Formula	System	Method	Remark	Length of the new P-O bond in the product [Å]	Length of the new H-O bond in the product [Å]
non-crystalline SiO2 with 4.1 surface OH per nm²	reaction O-H* + O-PCl2* → (O)2PCl* + HCl (later ligand exchange; following O-H* + PCl3 → O-PCl2* + HCl; the grafted P is bonded to one O of the surface), 1.45 nm² supercell	r2SCAN+rVV10	one patch of a glass that a learned potential made	1.64	0.96